{"compound": "tetragonal HgBeS₂ (mercury beryllium sulfide)", "space_group": "No. 122", "system": "wavelength: 2090", "method": "crystal optics for second-harmonic generation (r2SCAN+rVV10's bands, shifted to HSE06's gap)", "walk-off of the best phase-matched direction at 2090 nm [degrees]": 3.3, "birefringence at 2090 nm": 0.137, "shortest phase-matched harmonic [nm]": 564}
{"compound": "ScAlCO", "space_group": "P63mc", "system": "wavelength: 2090", "method": "crystal optics for second-harmonic generation (r2SCAN's bands, shifted to HSE06's gap)", "walk-off of the best phase-matched direction at 2090 nm [degrees]": 6.3, "birefringence at 2090 nm": 0.350, "shortest phase-matched harmonic [nm]": 598}